Simulation summary

PF₂ on the Si-terminated (111) surface of CoSi₂ / rev-vdW-DF2 / shortest bond from adsorbate P to surface Co: 2.08 Å / shortest bond from adsorbate P to surface Si: 2.22 Å / F-P bond length within the adsorbate: 1.59 Å